First-principles data

* ZrNbAs (No. 139), +1.6% biaxial strain in the (001) plane, other dimensions held: r2SCAN mean distance to the nearest neighbour 2.793 Å, shortest distance from Nb to its first shell of neighbours 2.803 Å, longest distance from Nb to its first shell of neighbours 2.806 Å
* SnPb5Si2 (No. 38): PBEsol volume 34.4 Å³/atom